First-principles data

compound  symmetry  case  method  result
AlGa3P4  P3m1  +1.8% shear strain between [0001] and [1-100]  GFN1-xTB (tight binding)  energy relative to the unstrained cell 0.683 meV/atom; shear stress 0.555 GPa
magnesium sulfide (MgS$_2$)  Pa-3  +2% (001) biaxial strain  r2SCAN meta-GGA  energy relative to the unstrained cell 6.067 meV/atom; mean in-plane stress, positive in tension 2.545 GPa